compound & space group & case & functional & remark & result \\
\hline
cobalt boride Co$_5$B$_2$ & Cmmm, No. 65 & - & r²SCAN & doubtful: it relaxed to a cell whose proportions differ from the given one's by over 8% & heat of formation -0.09 eV per atom \\
YZrSbO6 & P-31c & - & rSCAN & - & theoretical electronic band gap 4.30 eV \\
nickel silver sulfide Ni$_2$AgS$_4$ & P2/m, No. 10 & - & r²SCAN & - & minimum first-shell distance around S 2.182 angstrom; distance from S to its farthest first-shell neighbor 2.779 angstrom \\
FeNaCs$_2$ClF$_5$ & I4mm, No. 107 & - & GGA-PBEsol & - & heat of formation -2.38 eV per atom \\
ZrRu3N4 & Cmmm & at 3 GPa & TPSS & - & density of states N(E) averaged over approximately E$_F$ ± 0.2 eV 0.899 states/eV per atom \\
calcium magnesium sulfide CaMgS$_2$ & Pmmn, No. 59 & - & r²SCAN & - & atomic volume 21.5 Å³/atom \\
intermetallic Ta$_2$Ir & I4/mmm, No. 139 & uniaxially strained by +2% along [001] & r²SCAN & - & unit-cell parameter a 2.867 angstrom; c 12.35 angstrom; density ρ 18.12 g/cc; avg. NN distance r$_{NN}$ 2.798 angstrom; minimum first-shell distance around Ir 2.798 angstrom; distance from Ir to its farthest first-shell neighbor 2.867 angstrom \\
hafnium lead arsenide Hf$_6$PbAs$_2$ & P3, No. 143 & - & MACE-MPA-0 (machine-learned potential) & - & Hill-averaged shear modulus G$_H$ 56.15 GPa; Hill Young's modulus E$_H$ 148.2 GPa; single-crystal elastic constant C11 199.4 GPa; single-crystal elastic constant C12 114.7 GPa; single-crystal elastic constant C13 106.0 GPa; single-crystal elastic constant C33 181.1 GPa \\